First-principles data

formula & symmetry & case & method & remark & result \\
\hline
orthorhombic In4Ga3Sb7 & #44 & neutral Ga vacancy (site 3 of 3), vs. pure elements, 28 atoms/cell & LDA & doubtful: it includes the strain energy of another functional's geometry & energy of formation 2.44 eV \\
YInI6 & - & 2D slab & r2SCAN+D3(BJ) & - & ionization potential (IP) 6.85 eV \\
(10-10)-oriented hexagonal ScAuSn surface & #186 & 7.8 Å thick & PBEsol & - & surface energy γ 1.50 J/m2 \\
AuCu2In4 & - & film with its surfaces parallel to the (100) planes, film thickness ~11 Å, plane indexed on the ordered lattice, Sn replacing the outermost In atoms & PBEsol & - & DOS near EF (about ±0.2 eV) 0.419 states/eV per atom \\
Hf2Zn3 & - & (001) film, about 8 Å thick & HISS & - & DOS near EF (about ±0.2 eV) 0.725 states/eV per atom \\
Mg8SiGe3 & Pm-3m & P substituting for Ge, 1 in 6 & HSE06 & - & calculated largest Eg near the Fermi energy 0.289 eV; calculated ε(lowest unoccupied) − ε(highest occupied) 0.000 eV \\
LaAu2GaSn & P4/nmm & (100) surface, 6.8 Å film & r2SCAN & - & average distance from each atom to its closest neighbor 2.781 Å; film thickness measured between the outermost atomic centers 5.360 Å; separation of the closest pair of atoms 2.582 Å \\
CrSi2-type NbGe2 & - & Ti substituting for Nb, 1 out of 9 & r2SCAN & - & cell parameter a 4.972 Å; lattice parameter c 6.775 Å; average distance from the impurity site to the 10 nearest atoms 2.787 Å; lattice volume change on a per-atom basis -0.284 % \\